DFT results

m-HfO2, P-on-O substitution (PO), 4-coordinate O site, mean O–Hf bond length 2.20 Å, spin-only moments 1 μB (charge +4) and 0 μB (charge +3)
functional: DFT-r2SCAN
remark: it has rearranged away from the named sites; one charge is never the lowest (negative U); the host also self-traps holes; such energies were too low in their lab check
vertical emission energy for radiative hole capture at charge state +3: 0.16 eV
E_abs for hole photoemission to the valence band from q = +4 (vertical): 1.93 eV